When FeNbO4 (F222) is calculated with PBE+U, the maximum atom-resolved spin moment is 4.154 μB. We ran r2SCAN meta-GGA on O12 Re2 Sr4 V1 (R-3, No. 148) and found that its maximum atom-resolved spin moment is 1.720 μB.